DFT results

Crystal	Space group	System	Theory	Result
copper dibromide	C2/m	-	HSE06	electronic contribution to the dielectric constant 4.80; n 2.19; birefringence Δn 0.758; reflectance in the transparent region below the gap 0.139; αe 10.0 Å³ per formula unit
Cd2Sn2SbP3	C2	-	r2SCAN+rVV10	specific heat capacity at constant volume cV (T = 298 K) 0.272 J/(g K)
Mn2VF6	P42/mnm	300 K	r2SCAN+U	median mean free path of heat carriers 17 nm; median heat-carrier speed 2.8 km s⁻¹; median lifetime of heat-carrying phonons 5.6 ps
ZrNi2P2	I4/mmm	-	r2SCAN	maximum phonon frequency 447 cm⁻¹; centroid of the phonon DOS 230 cm⁻¹; Debye temperature from the mean lattice vibrational frequency 441 K; largest frequency gap in the phonon band structure 33 cm⁻¹; zero-point energy (ZPE) 42.7 meV/atom; specific heat capacity at constant volume cV (T = 298 K) 0.409 J/(g K)